crystal & symmetry & case & method & remark & ¹⁸¹Ta principal hyperfine constant of smallest magnitude [MHz] & ¹⁸¹Ta hyperfine matrix eigenvalue with the middle absolute value [MHz] & ¹⁸¹Ta hyperfine tensor principal value of largest magnitude [MHz] \\
\hline
hafnium oxide & Pca2$_1$ & (Sr$_{\mathrm{Hf}}$–Ta$_{\mathrm{Hf}}$) defect complex, charge 0, spin 1/2, about C1 symmetry, nucleus: Ta with 7 O at 1.85 to 2.27 Å, part of the defect, 3.71 Å from the atom with the most spin & DFT-HSE06 & transition-metal guests' couplings missed their lab check; this charge is never the stable one; the PAW potential made test molecules' isotropic parts too large; the electron may be partly the host's own; the isotropic part lacks core polarization; in a test radical the isotropic part was over 25% off the all-electron value & -0.12 & -0.45 & -0.53 \\